DFT results

K2 Mn2 O3 (space group #14) was studied in r2SCAN+U, where its occupation n_3p per K atom equals 5.9, its centre of gravity of the occupied K 3p states with respect to the top of the valence band equals -13.72 eV, its occupation n_3d per Mn atom equals 5.2, its centre of gravity of the occupied Mn 3d states with respect to the top of the valence band equals -2.58 eV, its occupation n_2p per O atom equals 5.3 and its centre of gravity of the occupied O 2p states with respect to the top of the valence band equals -2.88 eV. Within DFT (r2SCAN), Hf2TiPd4Sb4 (space group I-42m) is found to have an occupation n_5d per Hf atom of 3.0, a centre of gravity of the occupied Hf 5d states with respect to the top of the valence band of -2.75 eV, an occupation n_3d per Ti atom of 2.8, a centre of gravity of the occupied Ti 3d states with respect to the top of the valence band of -1.84 eV, an occupation n_4d per Pd atom of 9.2 and a centre of gravity of the occupied Pd 4d states with respect to the top of the valence band of -4.02 eV. Br3 Co1 H4 N1 (space group #2) was studied in r2SCAN+U+rVV10, where its occupation n_4p per Br atom equals 5.6 and its centre of gravity of the occupied Br 4p states with respect to the top of the valence band equals -1.77 eV. Within DFT (r2SCAN), Mo2 Nb1 V3 (space group #123) is found to have an occupation n_4d per Nb atom of 4.4, a normalized first moment of the occupied Nb 4d projected density of states about E_F of -1.85 eV, an occupation n_3d per V atom of 3.9, a normalized first moment of the occupied V 3d projected density of states about E_F of -1.49 eV, an occupation n_4d per Mo atom of 5.4 and a normalized first moment of the occupied Mo 4d projected density of states about E_F of -2.11 eV. Ca3 Eu1 I2 N2 (space group #6) was studied in DFT (r2SCAN), where its occupation n_5d per Eu atom equals 1.3, its centre of gravity of the occupied Eu 5d states with respect to the top of the valence band equals -3.28 eV, its occupation n_4f per Eu atom equals 6.9, its centre of gravity of the occupied Eu 4f states with respect to the top of the valence band equals -0.14 eV, its occupation n_2p per N atom equals 4.6 and its centre of gravity of the occupied N 2p states with respect to the top of the valence band equals -2.62 eV. Within r2SCAN+rVV10, C14H13F3O5 (space group P-1) is found to have an occupation n_2p per C atom of 2.6, a centre of gravity of the occupied C 2p states with respect to the top of the valence band of -5.49 eV, an occupation n_1s per H atom of 0.7, a centre of gravity of the occupied H 1s states with respect to the top of the valence band of -5.66 eV, an occupation n_2p per O atom of 4.5 and a centre of gravity of the occupied O 2p states with respect to the top of the valence band of -4.47 eV. Within DFT (r2SCAN), Ga2 Pd8 Zr1 (space group #12) is found to have an occupation n_4p per Ga atom of 2.1 and a normalized first moment of the occupied Ga 4p projected density of states about E_F of -3.79 eV. Within r2SCAN+U, Cs1 Np1 O8 S2 (space group #14) is found to have an occupation n_3p per S atom of 1.2, a centre of gravity of the occupied S 3p states with respect to the top of the valence band of -8.30 eV, an occupation n_2p per O atom of 4.8 and a centre of gravity of the occupied O 2p states with respect to the top of the valence band of -5.00 eV. Within DFT (r2SCAN), Cu2 Pd1 Sc3 (space group #164) is found to have an occupation n_3d per Sc atom of 1.9, a normalized first moment of the occupied Sc 3d projected density of states about E_F of -2.05 eV, an occupation n_4d per Pd atom of 9.3, a normalized first moment of the occupied Pd 4d projected density of states about E_F of -3.78 eV, an occupation n_3d per Cu atom of 9.7 and a normalized first moment of the occupied Cu 3d projected density of states about E_F of -3.30 eV. C7H6AgClO3 (space group C2/c) was studied in r2SCAN+rVV10, where its occupation n_2p per O atom equals 4.8, its centre of gravity of the occupied O 2p states with respect to the top of the valence band equals -4.11 eV, its occupation n_3p per Cl atom equals 5.1 and its centre of gravity of the occupied Cl 3p states with respect to the top of the valence band equals -3.16 eV. Au4 Ba1 In1 (space group #12) was studied in DFT (r2SCAN), where its occupation n_5p per Ba atom equals 6.0, its normalized first moment of the occupied Ba 5p projected density of states about E_F equals -13.77 eV, its occupation n_5d per Au atom equals 9.7, its normalized first moment of the occupied Au 5d projected density of states about E_F equals -4.42 eV, its occupation n_5s per In atom equals 1.5 and its normalized first moment of the occupied In 5s projected density of states about E_F equals -5.49 eV. Ag1 Ba1 Se4 Ta1 (space group #11) was studied in r2SCAN+rVV10, where its occupation n_4d per Ag atom equals 9.8, its centre of gravity of the occupied Ag 4d states with respect to the top of the valence band equals -3.41 eV, its occupation n_5p per Ba atom equals 6.0, its centre of gravity of the occupied Ba 5p states with respect to the top of the valence band equals -13.09 eV, its occupation n_5d per Ta atom equals 3.8 and its occupation n_4p per Se atom equals 4.7. Within r2SCAN+rVV10, Sc3HfSb4 (space group Cmmm) is found to have an occupation n_3d per Sc atom of 1.9, a normalized first moment of the occupied Sc 3d projected density of states about E_F of -2.60 eV, an occupation n_5d per Hf atom of 3.0, an occupation n_5s per Sb atom of 1.6, a normalized first moment of the occupied Sb 5s projected density of states about E_F of -9.94 eV and an occupation n_5p per Sb atom of 3.9. Ge1 Mg2 Rh5 Si2 (space group #127) was studied in DFT (r2SCAN), where its occupation n_3p per Si atom equals 2.8 and its normalized first moment of the occupied Si 3p projected density of states about E_F equals -4.85 eV. Within r2SCAN+rVV10, Tl3La3US8 (space group R-3m) is found to have an occupation n_6d per U atom of 2.3, an occupation n_5f per U atom of 2.8, a centre of gravity of the occupied U 5f states with respect to the top of the valence band of -0.74 eV, an occupation n_3p per S atom of 4.6 and a centre of gravity of the occupied S 3p states with respect to the top of the valence band of -2.63 eV. Within DFT (r2SCAN), O5 Tl4 W1 (space group #87) is found to have an occupation n_2p per O atom of 4.9 and a centre of gravity of the occupied O 2p states with respect to the top of the valence band of -2.99 eV. Al1 Au11 La1 (space group #12) was studied in DFT (r2SCAN), where its occupation n_3p per Al atom equals 2.5 and its normalized first moment of the occupied Al 3p projected density of states about E_F equals -4.47 eV. Within DFT (r2SCAN), Ag1 As4 Bi6 O20 (space group #2) is found to have an occupation n_4s per As atom of 0.5, a centre of gravity of the occupied As 4s states with respect to the top of the valence band of -8.66 eV, an occupation n_4p per As atom of 1.2, a centre of gravity of the occupied As 4p states with respect to the top of the valence band of -5.01 eV, an occupation n_2p per O atom of 5.0 and a centre of gravity of the occupied O 2p states with respect to the top of the valence band of -2.74 eV. Within DFT (r2SCAN), Ga1 Pt1 Ta6 (space group #200) is found to have an occupation n_4p per Ga atom of 2.5 and a normalized first moment of the occupied Ga 4p projected density of states about E_F of -3.46 eV. Ba2Sn (space group Pnma) was studied in DFT (r2SCAN), where its occupation n_5p per Ba atom equals 6.0, its centre of gravity of the occupied Ba 5p states with respect to the top of the valence band equals -14.21 eV, its occupation n_5s per Sn atom equals 1.7, its centre of gravity of the occupied Sn 5s states with respect to the top of the valence band equals -6.26 eV, its occupation n_5p per Sn atom equals 4.4 and its centre of gravity of the occupied Sn 5p states with respect to the top of the valence band equals -0.89 eV. ZrCoIrIn (space group F-43m) was studied in DFT (r2SCAN), where its occupation n_4d per Zr atom equals 3.1, its normalized first moment of the occupied Zr 4d projected density of states about E_F equals -2.75 eV, its occupation n_3d per Co atom equals 7.8, its normalized first moment of the occupied Co 3d projected density of states about E_F equals -2.09 eV, its occupation n_5d per Ir atom equals 8.0 and its normalized first moment of the occupied Ir 5d projected density of states about E_F equals -2.86 eV. Co2 Cr1 Ni9 (space group #123) was studied in DFT (r2SCAN), where its occupation n_3d per Cr atom equals 5.2, its normalized first moment of the occupied Cr 3d projected density of states about E_F equals -1.96 eV, its occupation n_3d per Co atom equals 7.7, its normalized first moment of the occupied Co 3d projected density of states about E_F equals -3.09 eV, its occupation n_3d per Ni atom equals 8.8 and its normalized first moment of the occupied Ni 3d projected density of states about E_F equals -2.41 eV. Within r2SCAN+U, B2 Bi1 Mn1 O6 (space group #2) is found to have an occupation n_2p per B atom of 1.0, a centre of gravity of the occupied B 2p states with respect to the top of the valence band of -5.64 eV, an occupation n_2p per O atom of 5.0 and a centre of gravity of the occupied O 2p states with respect to the top of the valence band of -4.11 eV. Within DFT (r2SCAN), LiMo2SbO8 (space group C2/c) is found to have an occupation n_4d per Mo atom of 3.3, a centre of gravity of the occupied Mo 4d states with respect to the top of the valence band of -4.89 eV, an occupation n_5s per Sb atom of 1.6, a centre of gravity of the occupied Sb 5s states with respect to the top of the valence band of -5.90 eV, an occupation n_5p per Sb atom of 1.4 and a centre of gravity of the occupied Sb 5p states with respect to the top of the valence band of -3.55 eV. C15H9NO3 (space group #4) was studied in r2SCAN+rVV10, where its occupation n_2p per N atom equals 1.9 and its centre of gravity of the occupied N 2p states with respect to the top of the valence band equals -7.86 eV. Within DFT (r2SCAN), B2 YIn (space group Pm-3m) is found to have an occupation n_4d per Y atom of 2.1, a normalized first moment of the occupied Y 4d projected density of states about E_F of -2.06 eV, an occupation n_5s per In atom of 1.2, a normalized first moment of the occupied In 5s projected density of states about E_F of -5.98 eV, an occupation n_5p per In atom of 2.2 and a normalized first moment of the occupied In 5p projected density of states about E_F of -2.30 eV. Sr3RuO6 (space group P21/c) was studied in DFT (r2SCAN), where its occupation n_4d per Ru atom equals 5.4, its normalized first moment of the occupied Ru 4d projected density of states about E_F equals -4.77 eV, its occupation n_2p per O atom equals 5.1 and its normalized first moment of the occupied O 2p projected density of states about E_F equals -2.37 eV. Ga6 La2 Mg1 (space group #164) was studied in DFT (r2SCAN), where its occupation n_4p per Ga atom equals 2.1 and its normalized first moment of the occupied Ga 4p projected density of states about E_F equals -2.91 eV. Cu1 O12 Pu3 Rb4 (space group #1) was studied in r2SCAN+U, where its occupation n_5f per Pu atom equals 4.8, its centre of gravity of the occupied Pu 5f states with respect to the top of the valence band equals -2.27 eV, its occupation n_2p per O atom equals 4.6 and its centre of gravity of the occupied O 2p states with respect to the top of the valence band equals -2.73 eV. Within DFT (r2SCAN), Ir1 Mn1 Pd6 (space group #225) is found to have an occupation n_3d per Mn atom of 5.4, a normalized first moment of the occupied Mn 3d projected density of states about E_F of -3.00 eV, an occupation n_5d per Ir atom of 7.9, a normalized first moment of the occupied Ir 5d projected density of states about E_F of -2.69 eV, an occupation n_4d per Pd atom of 9.3 and a normalized first moment of the occupied Pd 4d projected density of states about E_F of -2.85 eV. Within r2SCAN+rVV10, As2 Au1 Ba2 Pt1 (space group #187) is found to have an occupation n_4s per As atom of 1.8, a normalized first moment of the occupied As 4s projected density of states about E_F of -10.68 eV, an occupation n_4p per As atom of 4.3 and a normalized first moment of the occupied As 4p projected density of states about E_F of -2.62 eV. Within r2SCAN+rVV10, LaBi3 (space group I4/mmm) is found to have an occupation n_5d per La atom of 2.2, an occupation n_4f per La atom of 0.2, a normalized first moment of the occupied La 4f projected density of states about E_F of -1.01 eV, an occupation n_6s per Bi atom of 1.8, a normalized first moment of the occupied Bi 6s projected density of states about E_F of -10.77 eV and an occupation n_6p per Bi atom of 3.2.